DFT results

Ba1 Ga1 Pd1 (space group P2₁/c), with the lattice vectors of CaPdGa / rev-vdW-DF2 / electronic density of states near the Fermi level (within about 0.4 eV): 0.528 states/eV per atom
Ag1 Au2 Ba4 Bi1 (space group R3m), ordered R3m structure with 25% unlike-atom pairs / GAM / electronic density of states near the Fermi level (within about 0.4 eV): 0.638 states/eV per atom
Ni1 Sc1 Ti1 (space group Pnma) / OFR2 / electronic density of states near the Fermi level (within about 0.4 eV): 0.803 states/eV per atom
S2 Ta1 (space group Pa3̄) / rVV10 / electronic density of states near the Fermi level (within about 0.4 eV): 0.949 states/eV per atom / energy relative to the P42/mnm phase: 244.7 meV atom⁻¹
P2 Pd1 Si1 (space group Ima2), with the lattice vectors of NiSiP₂ / SG4 / electronic density of states near the Fermi level (within about 0.4 eV): 0.312 states/eV per atom
ZrTi3Co2Ni2Ge4 (space group Pm), at 4.5 GPa / SOGGA11 / electronic density of states near the Fermi level (within about 0.4 eV): 0.738 states/eV per atom
Cd1 Ge2 Hg3 P8 Si2 (space group C2), with the lattice vectors of CdHg₃Sn₂Si₂P₈ / TM / electronic density of states near the Fermi level (within about 0.4 eV): 0.201 states/eV per atom
As1 In2 Sb1 (space group P6̄m2), pressurized to 4 GPa / DFT-r2SCAN / electronic density of states near the Fermi level (within about 0.4 eV): 0.387 states/eV per atom
Ba6Bi3O2 (space group I4/mmm) / DFT-PBEsol / electronic density of states near the Fermi level (within about 0.4 eV): 0.651 states/eV per atom / polycrystalline shear modulus in the Voigt-Reuss-Hill approximation: 13.74 GPa / aggregate Young's modulus Y (VRH): 36.22 GPa / C11: 47.23 GPa / C12: 30.53 GPa / C13: 21.57 GPa
Ag1 Co7 Cu1 Sn3 (space group Imm2) / DFT-PBEsol / electronic density of states near the Fermi level (within about 0.4 eV): 1.134 states/eV per atom / spin polarization around the Fermi energy: -59.89 % / maximum local spin moment: 1.621 Bohr magnetons
Co2 Mn1 Ni8 (space group C2/m) / MS-PBEl / electronic density of states near the Fermi level (within about 0.4 eV): 0.830 states/eV per atom / spin polarization around the Fermi energy: -56.34 % / maximum local spin moment: 3.448 Bohr magnetons
Sr3Ga2Se6 (space group I4/mmm) / LAK / electronic density of states near the Fermi level (within about 0.4 eV): 0.178 states/eV per atom
Mo1 Nb1 S4 (space group Pmmn) / r²SCAN+D3(BJ) / electronic density of states near the Fermi level (within about 0.4 eV): 0.482 states/eV per atom / polycrystalline shear modulus in the Voigt-Reuss-Hill approximation: 33.69 GPa / aggregate Young's modulus Y (VRH): 84.35 GPa / ν_VRH: 0.252
Ge1 Ni2 S4 (space group Fd3̄m) / DFT-PBEsol / electronic density of states near the Fermi level (within about 0.4 eV): 0.653 states/eV per atom / C11: 106.7 GPa / C12: 96.48 GPa / C44: 39.58 GPa
Al3 Ni2 Ru4 Ti3 (space group P3m1) / PBEsol+SOC / electronic density of states near the Fermi level (within about 0.4 eV): 0.527 states/eV per atom
S1 Sc6 Sn1 Te4 (space group C2/m) / r²SCAN+rVV10 / electronic density of states near the Fermi level (within about 0.4 eV): 0.525 states/eV per atom
ZrMoSn2S8 (space group C2/m), +2.4% uniaxial strain along [100] / DFT-PBEsol / electronic density of states near the Fermi level (within about 0.4 eV): 0.468 states/eV per atom / energy relative to the unstrained structure: 2.420 meV atom⁻¹ / uniaxial stress (+ tensile, − compressive): 1.585 GPa
Mg1 O8 Pd4 (space group R3̄m), applied [112̄0]–[11̄00] shear of +3.6% / r²SCAN+rVV10 (remark: doubtful: the cells may differ in a second way, such as a distortion that only some of them made, so their differences needn't come from the stated change) / electronic density of states near the Fermi level (within about 0.4 eV): 0.457 states/eV per atom
Cu2 Se2 Sn1 Te2 Zn1 (space group P1), ordered P1 structure with 50% unlike-atom pairs / DFT-r2SCAN / electronic density of states near the Fermi level (within about 0.4 eV): 0.305 states/eV per atom
Ag2 Au1 Cu3 Zn8 (space group Pm), pressurized to 10 GPa / r²SCAN+rVV10 (remark: doubtful: the cell's symmetry or starting geometry may have kept it from a lower structure) / electronic density of states near the Fermi level (within about 0.4 eV): 0.208 states/eV per atom
Al1 Lu1 Pd1 (space group Pnma), +3% [001] uniaxial strain / DFT-HSE06 / electronic density of states near the Fermi level (within about 0.4 eV): 0.351 states/eV per atom / energy relative to the unstrained structure: 3.852 meV atom⁻¹ / uniaxial stress (+ tensile, − compressive): 2.171 GPa
B1 Ga2 N2 Sb1 (space group P3m1) / rev-vdW-DF2 / electronic density of states near the Fermi level (within about 0.4 eV): 0.116 states/eV per atom
Co1 Si1 V1 (space group Pnma), applied [100]–[010] shear of +3.6% / DFT-r2SCAN / electronic density of states near the Fermi level (within about 0.4 eV): 0.626 states/eV per atom / energy relative to the unstrained structure: 8.139 meV atom⁻¹ / shear component of the stress tensor: 6.131 GPa
Ir1 O4 Ti1 (space group I4₁md) / DFT-r2SCAN / electronic density of states near the Fermi level (within about 0.4 eV): 0.411 states/eV per atom
MnPt5 (space group Amm2) / DFT-r2SCAN / electronic density of states near the Fermi level (within about 0.4 eV): 1.109 states/eV per atom / maximum local spin moment: 4.185 Bohr magnetons
Mo1 O6 Y3 (space group R3̄) / DFT-PBEsol (remark: doubtful: a missing or small moment may come from starting with too little spin, or none) / electronic density of states near the Fermi level (within about 0.4 eV): 0.598 states/eV per atom
N6 Ti1 W5 (space group P3m1) / HISS+SOC / electronic density of states near the Fermi level (within about 0.4 eV): 0.409 states/eV per atom
Mn1 Ni8 Pt2 (space group C2/m) / DFT-HSE06 / electronic density of states near the Fermi level (within about 0.4 eV): 0.344 states/eV per atom / spin polarization around the Fermi energy: -37.61 % / maximum local spin moment: 3.912 Bohr magnetons
Ni2Fe2Co2Pd (space group Pm), Pm order with 46% unlike pairs / DFT-HSE06 / electronic density of states near the Fermi level (within about 0.4 eV): 0.358 states/eV per atom / spin polarization around the Fermi energy: -41.41 % / maximum local spin moment: 3.248 Bohr magnetons
Al2 Ti1 (space group I4₁/amd), +3% biaxial strain parallel to (001) / vdW-DF2 / electronic density of states near the Fermi level (within about 0.4 eV): 0.482 states/eV per atom
Sb2 Sc3 Te1 (space group C2/m), Immm-ordered / DFT-r2SCAN / electronic density of states near the Fermi level (within about 0.4 eV): 0.445 states/eV per atom
C1 Zr2 (space group Pnma) / DFT-r2SCAN / electronic density of states near the Fermi level (within about 0.4 eV): 0.634 states/eV per atom